1. Fe2Pd5 (C2/c), (001) surface, 10.5 Å film: HISS (remark: doubtful: the result may have an error that comes from the set-up or the analysis) maximum local spin moment 3.596 μ_B
2. TiVO3 (#155): PBEsol maximum local spin moment 1.391 μ_B
3. Y2VO5 (#15): r²SCAN+rVV10 maximum local spin moment 0.688 μ_B
4. Ce2SeF4 (R-3m), (10-11) surface, 3.5 Å film: SOGGA maximum local spin moment 0.959 μ_B
5. Cs2RbMnO4 (1 0 0) (#44), t_film = 9.4 Å: r²SCAN maximum local spin moment 1.556 μ_B
6. CsPb2F5 (#139), neutral F vacancy (V_F) (2-fold site), 32 atoms/cell: r²SCAN (remark: doubtful: the result may have an error that comes from the set-up or the analysis) maximum local spin moment 0.077 μ_B
7. Ba2PoMnO6 (#225): PBEsol+SOC (remark: not the ground state) maximum local spin moment 2.761 μ_B, maximum absolute local orbital moment 0.031 μ_B
8. cubic Mo4GaS8: LDA maximum local spin moment 0.000 μ_B
9. CrAsTe (1 0 0) (#29), t_film = 12.6 Å: r²SCAN maximum local spin moment 3.207 μ_B
10. TiVO4 (0 1 0) (#44), t_film = 7.5 Å: PBEsol maximum local spin moment 0.822 μ_B
11. sodium manganese trichloride (0001) (#148), t_film = 12.3 Å: HSE06 (remark: doubtful: the result may have an error that comes from the set-up or the analysis) maximum local spin moment 4.612 μ_B
12. V2MnBr6 (#12): r²SCAN+rVV10 (remark: not the ground state) maximum local spin moment 4.618 μ_B